Within r2SCAN on r2SCAN+rVV10 geometries, a slab model of the antipolar orthorhombic Pbca ZrO₂ (210) surface (free-standing, 8 cation layers) (indexed on a 10.1 × 5.3 × 5.1 Å cell, with 6 H2O taken up on each face per 74 Å² cell) (remark: not checked against measurements; sensitive to the arrangement of H) is found to have an absolute value of the vacuum-level discontinuity across the film of 0.00 eV.